DFT results

According to r2SCAN+SOC, VMoN (#129) has a density of states within about 0.2 eV of the Fermi level of 0.571 states/eV per atom.
According to r2SCAN+D3(BJ)-ATM, Ga$_{2}$NSb (#26) (at 2 GPa) has a density of states within about 0.2 eV of the Fermi level of 0.168 states/eV per atom.